LiMnC₂O₆ (R3̄, rhombohedral); PBEsol+SOC; calculated E_g: 0.00 eV